Computed values

[DFT (LDA)] Cs3 P1 S3 (R3m, #160): computed energy gap = 2.19 eV